Calculated properties

Calculations on Cs2AgCl (R3m) with MACE-MPA-0 (machine-learned potential) yield an elastic constant C44 of 5.03 GPa, a Poisson's ratio (Hill average) of 0.309, a longitudinal speed of sound in a polycrystal of 1.927 km/s, a transverse speed of sound in a polycrystal of 1.013 km/s and an elastic Debye temperature of 91.55 K.